{"compound": "the reaction HI* → H* + I* on Al/Ni-terminated NiAl(110) precovered with 7.5 I per nm²", "system": "0.94 nm² cell", "method": "rev-vdW-DF2", "remark": "the barrier may be too high, as the path starts above the reactants' lowest state; the layer rearranges into a higher form than its reference, and a lower one may exist", "I-H bond length in the transition state (breaking bond) [Å]": 1.92, "ν_imag of the transition state (magnitude, slab frozen) [1/cm]": 612, "net charge on the adsorbate at the saddle point (Bader partitioning) [e]": -0.37, "E_ZPE(TS) − E_ZPE(IS) [eV]": -0.08}
{"compound": "reaction HI* + O* → OH* + I* on Sc/Si-terminated ScSi(010) (axes c < a < b)", "method": "rev-vdW-DF2", "I-H bond length in the transition state (breaking bond) [Å]": 1.68, "dTS(H-O), forming bond [Å]": 3.12, "ν_imag of the transition state (magnitude, slab frozen) [1/cm]": 38, "net charge on the adsorbate at the saddle point (Bader partitioning) [e]": -1.36, "E_ZPE(TS) − E_ZPE(IS) [eV]": 0.01}